Computed values

| Crystal | System | Theory | Remark | lg(k/s⁻¹) for the reaction starting from the adsorbed state, 250 °C |
|---|---|---|---|---|
| bare W(110) slab | reaction [C4H7O]* + HfCl4 → Cl* + [C4H7O]HfCl3* at a full inhibitor layer of butanoic acid (bound by nPrCOOH → C4H7O* + O* + ½ H2; 4.0 per nm²), 1.48 nm² supercell, gas pressure 10 Pa | transition-state theory on rev-vdW-DF2//r2SCAN+rVV10 | not checked against measurements; with estimated vibrations | 7.2 |